Calculated properties

Crystal, Space group, Functional, Magnetic moment per atom [μB per atom]
tetragonal MnZrNbN2, #129, r2SCAN meta-GGA, 0.00
NbCO4, R-3, r²SCAN+rVV10, 0.00